Calculated properties

- InNbMoO7 (P-3, no. 147): DD-r²SCANH with spin-orbit coupling excess of the least direct gap over the band gap by DD-r2SCANH 0.02 eV
- Sr8O7 (Cmme): r²SCAN+rVV10 surface energy of the lowest termination of the easiest face 0.31 J/m², work function of the lowest termination of the easiest face 2.01 eV
- Ba5Hg3O (P4/mmm, no. 123), (001) face: r²SCAN (remark: on the second side of (001), nearest to Ba) energy of NH3's fragments side by side in r2SCAN -1.21 eV
- Ca3AlV12O32 (P1, no. 1): HSE density 3.29 g/cm³, energy above competing phases 52 meV/atom
- CuTaS2 (P-3m1, no. 164): r²SCAN density 7.56 g/cm³, energy above competing phases 193 meV/atom, cohesive energy 5.21 eV/atom, states at Fermi level 0.36 per eV per atom
- Zn7Mo16TcO56 (P1, no. 1), (10-1) face: r²SCAN surface energy 0.28 J/m²
- La4O4Te (I4/mmm, no. 139): r²SCAN+D4 density 5.71 g/cm³, energy above competing phases 16 meV/atom, states at Fermi level 0.27 per eV per atom
- Sr5Cu6O8 (Im-3m, no. 229): r²SCAN volume 14.6 Å³ per atom
- Ti3Os2SnO (Fd-3m, no. 227): r²SCAN shear modulus 89 GPa, Young's modulus 235 GPa
- Nb2CI2 (P-3m1, no. 164): r²SCAN+D4 magnetic moment 0.00 μB per atom
- BN (Fmm2, no. 42): G₀W₀@r²SCAN computed band gap by G0W0 5.57 eV; vs experimental value: BN (hexagonal, P63/mmc): band gap 6.0 eV
- CaNi (R-3m, no. 166): r²SCAN (remark: the magnetic order is undecided) magnetic moment 0.06 μB per atom
- Zr7N8 (Fmm2, no. 42): r²SCAN formation energy -1.84 eV per atom
- Zn3GeO2N2 (Pmc21): HSE formation energy -0.88 eV per atom
- TiNb4Se8 (P6_3/mmc, no. 194), (0001) face, slab: large: RPBE adsorption energy of H by RPBE -0.34 eV
- Ag2AuIn3O6 (C2/m, no. 12): r²SCAN+rVV10 bulk modulus 135 GPa